Computed values

[transition-state theory on rev-vdW-DF2//r²SCAN+rVV10] clean (111) facet of Cu, bis(ethylcyclopentadienyl)ruthenium adsorbed on a full inhibitor layer of acetic acid (bound by AcOH → C2H3O2* + ½ H2; 6.7 per nm²), surface cell area 1.48 nm², p = 10 Pa (remark: not checked against measurements; with estimated vibrations): log10 θ_mol,eq (fractional, non-reactive) at 250 °C = -11.4
[transition-state theory on rev-vdW-DF2//r²SCAN+rVV10] bare TiN(100), bis(ethylbenzene)molybdenum adsorbed on a full inhibitor layer of 3-hexyne (bound by hexyne → C6H9* + ½ H2; 2.8 per nm²), 1.78 nm² cell, gas at 10 Pa (remark: not checked against measurements; a structure isn't fully relaxed; its electronic state is in doubt; with estimated vibrations): log10 θ_mol,eq (fractional, non-reactive) at 250 °C = -8.5
[transition-state theory on optB88-vdW//r²SCAN+rVV10] amorphous SiO2 surface bearing 4.1 OH groups per nm², tricarbonyl(trimethylenemethane)ruthenium adsorbed on a full inhibitor layer of methanesulfonic acid (bound by MeSO3H + OH* → CH3SO3* + H2O; 3.4 per nm²), less one molecule per cell,, surface cell area 1.45 nm², p = 10 Pa (remark: not checked against measurements; one patch of a glass that a learned potential made; the slab has a lower form; with estimated vibrations): log10 θ_mol,eq (fractional, non-reactive) at 250 °C = -4.3
[transition-state theory on optB88-vdW//r²SCAN+rVV10] (0001)-oriented β-Si3N4 surface exposing 6.0 Si-H sites/nm² and 6.0 NH sites/nm², butanethiol adsorbed, surface cell area 1.50 nm², p = 10 Pa (remark: not checked against measurements): log10 θ_mol,eq (fractional, non-reactive) at 250 °C = -6.8
[transition-state theory on ωB97M-V//r²SCAN+rVV10] amorphous HfO2 with 6.7 OH per nm², (benzene)(1,3-cyclohexadiene)ruthenium adsorbed, 1.19 nm² cell, gas at 10 Pa (remark: not checked against measurements; one patch of a glass that a learned potential made): log10 θ_mol,eq (fractional, non-reactive) at 250 °C = -1.2
[transition-state theory on optB88-vdW//r²SCAN+rVV10] clean (110) facet of W, tetrakis(dimethylamido)zirconium adsorbed on a full inhibitor layer of aniline (bound by aniline → C6H6N* + ½ H2; 2.0 per nm²), surface cell area 1.48 nm², p = 10 Pa (remark: not checked against measurements; its electronic state is in doubt; with estimated vibrations): log10 θ_mol,eq (fractional, non-reactive) at 250 °C = -5.0
[transition-state theory on optB88-vdW//r²SCAN+rVV10] clean (110) facet of Mo, MoO2Br2 adsorbed on a full inhibitor layer of bis(dimethylamino)dimethylsilane (bound by SiMe2(NMe2)2 → SiC6H17N2* + ½ H2; 2.0 per nm²), surface cell area 1.54 nm², p = 10 Pa (remark: not checked against measurements; it binds more strongly between the inhibitors; the adsorbed precursor is ionized, so this holds only at about one per cell; with estimated vibrations): log10 θ_mol,eq (fractional, non-reactive) at 400 °C = -2.9
[transition-state theory on optB88-vdW//r²SCAN+rVV10] bare Ru(0001), AlCl3 adsorbed, 1.01 nm² cell, gas at 10 Pa (remark: not checked against measurements): log10 θ_mol,eq (fractional, non-reactive) at 250 °C = 0.0
[transition-state theory on HSE06-D3(BJ)//r²SCAN+rVV10] amorphous Al2O3 surface bearing 7.2 OH groups per nm², butylamine adsorbed, surface cell area 1.11 nm², p = 10 Pa (remark: not checked against measurements; one patch of a glass that a learned potential made; the slab has a lower form): log10 θ_mol,eq (fractional, non-reactive) at 250 °C = 0.0
[transition-state theory on optB88-vdW//r²SCAN+rVV10] amorphous WO3 with 4.1 OH per nm² (a model of tungsten's native oxide), pyridine adsorbed, 1.46 nm² cell, gas at 10 Pa (remark: not checked against measurements; one patch of a glass that a learned potential made): log10 θ_mol,eq (fractional, non-reactive) at 250 °C = -1.9
[transition-state theory on ωB97M-V//r²SCAN+rVV10] H-covered Si0.5Ge0.5(100)-(2×1) in which both atoms of every dimer carry one H each, PCl3 adsorbed, surface cell area 1.22 nm², p = 10 Pa (remark: not checked against measurements; one random arrangement of the alloy): log10 θ_mol,eq (fractional, non-reactive) at 250 °C = -8.7
[transition-state theory on optB88-vdW//r²SCAN+rVV10] amorphous TiO2 surface bearing 4.1 OH groups per nm², tetrakis(dimethylamido)titanium adsorbed on a full inhibitor layer of aniline (bound by aniline + OH* → C6H6N* + H2O; 2.7 per nm²), surface cell area 1.46 nm², p = 10 Pa (remark: not checked against measurements; it binds more strongly between the inhibitors; one patch of a glass that a learned potential made; rates may be too high at low temperature; with estimated vibrations): log10 θ_mol,eq (fractional, non-reactive) at 250 °C = -1.0